Computed values

When a self-trapped hole in Mg2GeSe4 (Pnma) is calculated with r2SCAN (remark: no self-trapped carrier was found), the trapping energy is 0.00 eV.
We ran r2SCAN+rVV10 on electron self-trapping in rhombohedral CdGa4Sb4Se (No. 160) (remark: no self-trapped carrier was found) and found that its trapping energy is 0.00 eV.
We ran r2SCAN on a self-trapped hole in BiCoSe (P213) (remark: no self-trapped carrier was found) and found that its trapping energy is 0.00 eV.
We ran r2SCAN on a self-trapped hole in Ba2Ho(BO3)2Cl (P21/m) and found that its trapping energy is 0.82 eV, its level above valence band is 2.05 eV, its distortion energy is 1.23 eV and its hopping barrier is 0.40 eV.
When hole self-trapping in monoclinic Y2OS2 (No. 14) is calculated with r2SCAN, the trapping energy is 0.09 eV, the level above valence band is 0.86 eV and the distortion energy is 0.77 eV.
When electron self-trapping in cubic YSc3O6 (No. 206) is calculated with r2SCAN (remark: no self-trapped carrier was found), the trapping energy is 0.00 eV.
When electron self-trapping in monoclinic Li4Ca2MgSi2N6 (No. 12) is calculated with r2SCAN (remark: no self-trapped carrier was found), the trapping energy is 0.00 eV.
When a self-trapped hole in Au3SnP7 (P21/m) is calculated with r2SCAN (remark: no self-trapped carrier was found), the trapping energy is 0.00 eV.
We ran r2SCAN+rVV10 on electron self-trapping in rhombohedral KLaTe2 (No. 166) (remark: no self-trapped carrier was found) and found that its trapping energy is 0.00 eV.
When electron self-trapping in antifluorite K2Te is calculated with r2SCAN+rVV10 (remark: no self-trapped carrier was found), the trapping energy is 0.00 eV.
We ran r2SCAN+rVV10 on a self-trapped hole in Cs2Ac2ZrSe6 (C2/m) and found that its trapping energy is 0.20 eV, its level above valence band is 0.99 eV and its distortion energy is 0.79 eV.
We ran r2SCAN+rVV10 on hole self-trapping in monoclinic ReI3 (No. 11) (remark: no self-trapped carrier was found) and found that its trapping energy is 0.00 eV.
We ran r2SCAN on hole self-trapping in tetragonal ZrO2 (No. 137) and found that its trapping energy is 0.48 eV, its level above valence band is 1.84 eV, its distortion energy is 1.36 eV and its hopping barrier is 0.04 eV.
When electron self-trapping in rhombohedral Mg2SeS (No. 166) is calculated with r2SCAN (remark: no self-trapped carrier was found), the trapping energy is 0.00 eV.
We ran r2SCAN on a self-trapped hole in BaNbSbO6 (P-31c) and found that its trapping energy is 0.80 eV, its level above valence band is 2.38 eV and its distortion energy is 1.58 eV.
When hole self-trapping in rhombohedral ScIn(BO3)2 (No. 148) is calculated with r2SCAN, the trapping energy is 0.54 eV, the level above valence band is 1.71 eV and the distortion energy is 1.17 eV.
When electron self-trapping in rhombohedral K2Cd(SeO3)2 (No. 166) is calculated with r2SCAN, the trapping energy is 1.00 eV, the level below conduction band is 3.64 eV and the distortion energy is 2.64 eV.
We ran r2SCAN on hole self-trapping in xenotime-type HoAsO4 and found that its trapping energy is 0.62 eV, its level above valence band is 1.90 eV, its distortion energy is 1.28 eV and its hopping barrier is 0.10 eV.
When a self-trapped electron in M-YTaO4 (C2/c) is calculated with r2SCAN, the trapping energy is 0.62 eV, the level below conduction band is 1.61 eV, the distortion energy is 0.99 eV and the hopping barrier is 0.17 eV.
We ran r2SCAN on hole self-trapping in luzonite-type InGa3P4 (remark: no self-trapped carrier was found) and found that its trapping energy is 0.00 eV.
When hole self-trapping in cubic ScF3 is calculated with r2SCAN, the trapping energy is 1.77 eV, the level above valence band is 4.16 eV, the distortion energy is 2.39 eV and the hopping barrier is 0.16 eV.